HSE06 hybrid DFT gives C₁₀H₄N₂S₆ (P1̄) a calculated minimum direct energy gap of 1.10 eV and a calculated band gap in the presence of spin-orbit coupling of 1.10 eV.